According to harmonic transition-state theory on RPBE//rev-vdW-DF2, the reaction MoCp(CO)2(NO)* → MoCp(CO)2* + NO* on Mo(110) precovered with 9.1 CO per nm² (1.75 nm² cell) (remark: the barrier may be too high, as the path starts above the reactants' lowest state; the saddle has no imaginary mode on a rigid slab; a lower path, on which other bonds change too, may exist; any barrier to entering the layer is left out; may be too fast, as any rise to the separated fragments isn't counted) has a log10 of the reactive sticking coefficient at 300 °C, neglecting site blocking by the layer of -12.2.
According to harmonic transition-state theory on optB88-vdW//rev-vdW-DF2, splitting of Ru(PF₃)₅* into Ru(PF₃)₄* and PF₃* on the (0001) face of ruthenium with preadsorbed iodine at 2.5 × 10¹⁴ cm⁻² (1.59 nm² cell) (remark: the same calculation in rev-vdW-DF2 missed its lab check on clean surfaces' barriers; the layer has a lower arrangement that the search missed; the search may have missed a lower arrangement of the layer; the saddle is mainly another motion than the bond's breaking; further bonds break past the saddle) has a log10 of the reactive sticking coefficient at 300 °C, neglecting site blocking by the layer of -2.5.
According to harmonic transition-state theory on rev-vdW-DF2, the loss of one H atom from adsorbed Si₂H₆ to the Rh(211) surface, leaving SiH₃SiH₂* and H*, at a chlorine precoverage of 5.6 atoms per nm² (1.07 nm² cell) (remark: this method missed its lab check on clean surfaces' barriers; the saddle has no imaginary mode on a rigid slab; the saddle is mainly another motion than the bond's breaking) has a log10 of the reactive sticking coefficient at 300 °C, neglecting site blocking by the layer of -1.7.
At the harmonic transition-state theory on RPBE//rev-vdW-DF2 level, the reaction Ir(C2H4)2(acac)* → Ir(CH3C(O)CC(CH3)O)(C2H4)2* + H* on Ir(111) precovered with 2.5 acac per nm² (1.61 nm² cell, acac: acetylacetonate) (remark: the barrier may be far too high, as the path may not begin at the reactant's lowest pose; any barrier to entering the layer is left out; may be too fast, as any rise to the separated fragments isn't counted) shows a log10 of the reactive sticking coefficient at 300 °C, neglecting site blocking by the layer of -52.1.